DFT-r2SCAN predicts that Mo2Nb2CN in P3m1, No. 156 has a formation energy of -0.5 eV/atom.